HSE03 gives rhombohedral Hf4C2TeSe (R3m, no. 160) ((1+1) SL) a volume of 16.6 Å³/atom.
HSE predicts that tetragonal RbBrF (I4/mmm, no. 139) has a lattice constant a of 4.087 Å, a lattice constant c of 19.83 Å, a density of 3.698 g/cm³, a mean distance to the nearest neighbour of 2.543 Å and a mean distance from Rb to its 5 nearest neighbours of 2.875 Å.